Simulation summary

CsTmCdTe3 (Cmcm) | r²SCAN+rVV10 | hole effective mass along [100]: 0.21 m_0 | c-axis hole effective mass: 0.96 m_0 | hole effective mass along the b axis: 2.5 m_0
Tl(IO3)3 (R-3) | r²SCAN+rVV10 | in-plane (ab) hole effective mass: 6.4 m_0 | c-axis hole effective mass: 3.8 m_0
CsInSnI4 (I4mm) | r²SCAN+rVV10 | in-plane (ab) hole effective mass: 0.085 m_0 | c-axis hole effective mass: 41 m_0
TlTaO4 (P2/c) | r2SCAN | effective hole mass 5° away from the [101] direction: 1.1 m_0 | effective hole mass 2° away from the [10−1] direction: 1.9 m_0 | hole effective mass along the b axis: 3.3 m_0
Tl5Br2F3 (C2/m) | r²SCAN+rVV10 | hole effective mass along the b axis: 0.65 m_0 | m* of holes at 19° from the normal to (001): 0.80 m_0 | hole band mass in a direction inclined at 19° to [100]: 4.8 m_0
PdC10N2H10Cl4 (C2/m) | r²SCAN+rVV10 | hole effective mass at 5 degrees from the crystallographic c direction: 7.5 m_0
Pb2ZrTiO6 (P4mm) | r2SCAN | in-plane (ab) hole effective mass: 0.49 m_0 | c-axis hole effective mass: 1.2 m_0
Cu3ScS3 (R-3) | r2SCAN | in-plane (ab) hole effective mass: 0.53 m_0 | c-axis hole effective mass: 1.3 m_0
Na3USn2S6 (C2/m) | r2SCAN | hole effective mass along [100]: 0.63 m_0 | hole effective mass along the b axis: 0.64 m_0 | out-of-plane hole effective mass (⊥ ab): 33 m_0
RbNaS (P4/nmm) | r²SCAN+rVV10 | in-plane (ab) hole effective mass: 1.7 m_0 | c-axis hole effective mass: 6.9 m_0
BiAlTeO6 (P-31c) | r2SCAN | in-plane (ab) hole effective mass: 0.86 m_0 | c-axis hole effective mass: 0.47 m_0
Ba3NpN4 (Pmn2_1) | r2SCAN | hole effective mass along [100]: 0.42 m_0 | c-axis hole effective mass: 1.8 m_0 | hole effective mass along the b axis: 2.2 m_0
NaScIn2F6 (R3m) | r2SCAN | in-plane (ab) hole effective mass: 2.3 m_0 | c-axis hole effective mass: 2.1 m_0
TlHgUBr6 (P-31c) | r²SCAN+U | in-plane (ab) hole effective mass: 5.2 m_0 | c-axis hole effective mass: 2.6 m_0
MgH2 (Pbca) | r2SCAN | hole effective mass along [100]: 0.45 m_0 | c-axis hole effective mass: 0.55 m_0 | hole effective mass along the b axis: 13 m_0
SrNiF6 (R-3) | r²SCAN+U | in-plane (ab) hole effective mass: 9.7 m_0 | c-axis hole effective mass: 4.6 m_0